Simulation summary

(001)-oriented polar orthorhombic Hf₀.₅Zr₀.₅O₂ (space group Pca2_1) between short-circuited nitrogen-terminated MoN(0001) electrodes, 8 cation planes thick, ordered alloy, NiAs-type MoN strained to fit the film, abrupt single-domain model, polarization counted from cubic fluorite, at the interface that the polarization points toward; r2SCAN+rVV10 (remark: not checked against measurements; the electrode is strained by up to 8.1%; an electrode reconstructed); Hf(film)–N(electrode) contacts per unit interface area 11.4 per nm²; closest Hf(film)···N(electrode) contact 2.20 angstrom; mean interfacial bond length between film Hf and electrode N 2.46 angstrom; Hf(film)–Mo(electrode) contacts per unit interface area 7.6 per nm²; closest Hf(film)···Mo(electrode) contact 3.16 angstrom; mean interfacial bond length between film Hf and electrode Mo 3.53 angstrom
(001)-oriented polar orthorhombic Hf₀.₅Zr₀.₅O₂ (space group Pca2_1) between short-circuited nitrogen-terminated TaN(111) electrodes, 8 cation planes thick, ordered alloy, rock-salt TaN strained to fit the film, abrupt single-domain model, polarization counted from cubic fluorite, polarity named as it started, at the interface that the polarization points toward; r2SCAN+rVV10 (remark: not checked against measurements; the film didn't stay uniform, so its phase and any polarization are only the starting ones; an electrode reconstructed; the film reconstructed here); Hf(film)–N(electrode) contacts per unit interface area 8.8 per nm²; closest Hf(film)···N(electrode) contact 2.18 angstrom; mean interfacial bond length between film Hf and electrode N 2.45 angstrom; Zr(film)–Ta(electrode) contacts per unit interface area 12.6 per nm²; closest Zr(film)···Ta(electrode) contact 2.98 angstrom; mean interfacial bond length between film Zr and electrode Ta 3.53 angstrom